DFT results

S at the Σ7 (321)[-111] symmetric tilt grain boundary in fcc Ir, 1.21 solute atoms per nm² by r²SCAN (remark: this method missed its lab check) → minimum segregation energy over all sites, relative to the most stable bulk Ir site (negative if bound) -2.04 eV